Computed values

* reaction Ru(dmbd)* → Ru(CH3C(CH)C(CH2)CH3)* + H* on Ru/Si-terminated CsCl-type RuSi(110), dmbd: 2,3-dimethylbutadiene: r2SCAN+rVV10//rev-vdW-DF2 (remark: this method puts whole depositions too far uphill) energy of reaction with all species adsorbed separately 0.66 eV
* complex of an O vacancy and 2 substitutional Al (replacing 2 neighboring Hf) close to the amorphous HfO2/amorphous InGaZn4O7 interface, 0.2 Å into the amorphous HfO2 from interface 1: HISS (remark: one site in one model; shallow levels aren't counted; includes a wider rearrangement of the stack) lowest-formation-energy charge state across the whole amorphous InGaZn4O7 band gap 0.00 e
* bare tungsten(110), reaction Mo(MeCp)(CO)2(NO) → O* + C8H7MoNO2* (Mo(MeCp)(CO)2(NO) = dicarbonyl(methylcyclopentadienyl)(nitrosyl)molybdenum) at a full inhibitor layer of acetic acid (bound by AcOH → C2H3O2* + ½ H2; 7.4 per nm²), less one molecule per cell,, 1.48 nm² cell: r2SCAN+rVV10 Bader net atomic charge of the reacting W at the saddle point 0.65 e, Bader net atomic charge of the reacting N at the saddle point -0.57 e, Bader net atomic charge of the reacting O at the saddle point -0.76 e
* gas-phase reaction Hf(iBu)(NMe2)3 → HfH(NMe2)3 + Me2C=CH2: transition-state theory on ωB97M-V//PBE0-D3(BJ) (remark: not checked against measurements) log10 k∞ (s⁻¹) at 200 °C -1.1, log10 k∞ (s⁻¹) at 300 °C 1.4, log10 k∞ (s⁻¹) at 400 °C 3.1
* SiGe:Al (F-43m, N_Al = 3.7×10²⁰ cm⁻³, 1.56% of Ge sites), ordered alloy, periodic array of neutral dopants, at the undoped r2SCAN lattice, no spin-orbit coupling: LAK on r2SCAN geometries (remark: not checked against measurements) E_VBM − EF (pristine host, rigid bands, equal hole concentration) 0.187 eV, rigid-band density of states at the Fermi level of the undoped host at the same hole concentration 3.1e+21 per eV per cm³
* gas-phase reaction Te(OMe)2 + NH3 → Te(NH2)(OMe) + MeOH: transition-state theory on CCSD(T)//PBE0-D3(BJ) (remark: not checked against measurements; the barrier from the reactants' complex may be much higher) log10(k_obs/s⁻¹) under pseudo-first-order conditions, 100 Pa co-reactant, 200 °C -6.4, log10(k_obs/s⁻¹) under pseudo-first-order conditions, 100 Pa co-reactant, 300 °C -4.9, log10(k_obs/s⁻¹) under pseudo-first-order conditions, 100 Pa co-reactant, 400 °C -3.8
* Co(CH2CHCH2)(CO)* → Co(CH2CHCH2)* + CO* on Co/Si-terminated CoSi(100): rev-vdW-DF2 (remark: this method puts whole depositions too far uphill) energy of reaction with all species adsorbed separately -0.12 eV
* a-InGaZnO (In:Ga:Zn = 3:1:2), In atom (bonded to 5 O; 3.98 Å from the defect) at interstitial H (charge -1; as H on metal; nearest metals In at 1.8 Å, Ga at 2.2 Å, Zn at 2.3 Å, In at 3.1 Å and In at 3.3 Å): LAK on r2SCAN geometries (remark: such values missed their lab check, which had only other elements; a learned potential made the glass; usually not the lowest form at this charge) QCC C_Q for In-115 327 MHz
* H* on EtCp-precovered Ir(111) (1.2 EtCp/nm²), 1.61 nm² cell: rev-vdW-DF2 d_min(H–Ir), adsorbate H to surface Ir 1.89 Å
* Si substituting for Al at the coincidence interface of NiAl(110) with Si-terminated 3C-SiC(111), most stable site, one solute atom per 1.16 nm², matched at 10:14 surface cells, rotated by 10.9°, SiC strained by 1.4% and -0.6%: r²SCAN (remark: an idealized interface, with no sites tried inside the SiC) distance from the Si solute to the nearest Ni atom 2.36 Å, distance from the Si solute to the nearest Si atom 2.39 Å, distance from the Si solute to the nearest Al atom 2.82 Å, Bader charge of the Si solute -0.13 e, site volume of the Si solute from Voronoi tessellation 12.8 Å3
* MnP-type IrSi, r2SCAN structure, axes b < a < c: LAK (remark: the lattice has imaginary phonons at 295 K in one or more functionals) average Fermi velocity 5.03 ×10⁵ m/s
* wurtzite AlN (P63mc, No. 186), O_N–Li_Al center, in its lowest form at each charge: r²SCAN (remark: not checked against measurements) V_rel (q = 0) 1.4 Å3, biaxial strain coefficient of the formation energy, (001) plane, tensile strain positive, charge state q = 0 -89 meV/%, strain sensitivity of the defect formation energy under [100] uniaxial tensile stress, signed minimum over orientations (q = 0) -34 meV/%, dE_f/dε for uniaxial stress ∥ [100] (ε > 0 in tension, q = 0, max. over orientations) -27 meV/%
* c-Si, Au_Si defect, charge -1, no free-carrier scattering, 1e20 defects/cm³: r2SCAN + T-matrix and Boltzmann transport (remark: this method missed its lab check on dopants that give free carriers; rough, as its electronic state depends on the k-points; sensitive to a small gap between the defect's levels) lattice thermal conductivity κL at 200 K 54.8 W/m·K, lattice thermal conductivity κL at 400 K 36.8 W/m·K, lattice thermal conductivity κL at 600 K 28.4 W/m·K
* Ca7Ni4Sn13 (P4/m, No. 83), r2SCAN structure: r²SCAN ballistic conductance per unit area across the (001) plane 0.366 ×10¹⁵ S/m², ballistic conductance per unit area across the (100) plane 0.191 ×10¹⁵ S/m², ballistic conductance per unit area across the (110) plane 0.191 ×10¹⁵ S/m², ballistic conductance per unit area across the (101) plane 0.351 ×10¹⁵ S/m², ballistic conductance per unit area across the (111) plane 0.339 ×10¹⁵ S/m²
* gaseous NiF3, name: nickel trifluoride: B2GP-PLYP-D3(BJ)//ωB97X-D3(BJ) (remark: not checked against measurements; an electronic state is unsure; a ground state's spin is unsure) adiabatic ionisation potential (AIP) 13.70 eV
* reaction cyclo[CH2CH2CH2CHCH]* → cyclo[CH2CH2CHCHCH]* + H* on Mo/Si-terminated tetragonal MoSi2(110): rev-vdW-DF2 C–H distance in the transition state, breaking bond 1.70 Å, ν‡ (magnitude of the imaginary frequency, fixed slab) 780 1/cm, net adsorbate charge at the transition state from Bader analysis -1.28 e, change in forward activation energy on including zero-point energy -0.16 eV
* gas-phase reaction HfBr4 + H2O → HfBr3(OH) + HBr: PBE0-D3(BJ) absolute value of the TS imaginary frequency 396 1/cm, d(O-H) of the breaking bond in the transition state 1.436 Å, d(Hf-Br) of the breaking bond in the transition state 2.997 Å, forming Br-H bond length in the transition state 1.541 Å, forming Hf-O bond length in the transition state 1.995 Å
* near-interfacial V_O defect with one H atom added, a-Al2O3 on a-InGaZnO4, 2.5 Å into the amorphous InGaZnO4 from interface 2: HSE06 (remark: one site in one model; a nearby site is lower; a lower state of another sort isn't counted; the passivant doesn't stay bonded at the defect; not checked against measurements) Eb(H) at constant q = +1 (vs. free H atom, Eb > 0 means bound) 4.13 eV
* m-HfO2, Al_Hf defect, charge +1, spin 1, about C1 symmetry, nucleus: Hf with 7 O at 2.03 to 2.25 Å, 2.25 Å from the atom with the most spin: PBEsol on HSE06 geometries (remark: a lower, rearranged state exists; the isotropic part lacks core polarization) isotropic hyperfine coupling constant of ¹⁷⁷Hf -11.4 MHz, dipolar ¹⁷⁷Hf hyperfine coupling constant T (A∥ = a_iso + 2T) -0.39 MHz
* a single Co adatom on Au(111): RPBE (remark: the same calculation in r2SCAN+rVV10 missed its lab check on metal adatoms) adsorption energy relative to the free atom (negative = bound) -2.337 eV
* beta-Si3N4, H_i–H_i center, charge 0, C3h symmetry, local vibrational mode: the only one, mainly a stretch of H-H: r²SCAN vibrational frequency in the harmonic approximation 4465 1/cm, harmonic vibrational frequency of the doubly deuterated defect (both H → D) 3158 1/cm
* WOF3 (P212121, No. 19): optB88-vdW//rev-vdW-DF2 (remark: open d shells are described poorly without a U; only collinear orders in a small cell were searched) total magnetization per formula unit 0.82 μB, highest magnetic moment on any atom 0.66 μB
* isolated slab with 2 metal-atom layers built from bulk P42/nmc Hf0.5Zr0.5O2 in the (101) orientation, indexed on a 3.6 × 3.6 × 5.2 Å cell, Hf and Zr in alternate planes, with 4 H2O taken up on each face per 45 Å² cell: PBEsol on r2SCAN+rVV10 geometries (remark: not checked against measurements) excess energy over the bulk monoclinic (P21/c) polymorph and free H2O molecules at 0 K -151.1 meV per cation, ΔE_bulk of the parent phase relative to the m-phase (P21/c) 106.6 meV per cation
* CF2* → CF* + F* on Cu(111): RPBE//rev-vdW-DF2 activation barrier relative to the adsorbed reactant 0.80 eV